crystal & case & functional & remark & chlorine–chlorine bond length [Å] & Cl–Hf bond length to the surface [Å] & height z (z = 0 at the top heavy atom of the adsorbate-free surface) [Å] \\
\hline
bare monoclinic HfO2(-111) & Cl atom (bonded to Cl, and to Hf of the surface) of intact adsorbed Cl2, coverage 0.76 per nm² & r2SCAN+rVV10 & at best metastable, as a reacted form is lower & 2.06 & 2.65 & 1.2 \\